DFT results

According to DFT-PBEsol, tetragonal GePtRu3Si3 (P4mm, no. 99) has a V/N of 13.1 Å3/atom.
At the BLYP level, tetragonal HfPt2 (I4/mmm, no. 139) shows a V/N of 18.4 Å3/atom.
According to HISS, orthorhombic CNNbW (Amm2, no. 38) has a V/N of 10.4 Å3/atom.
According to DFT (LDA), Cs5H3F2 (C2/m) (+1.2% biaxial strain in the (001) plane) has a V/N of 26.4 Å3/atom.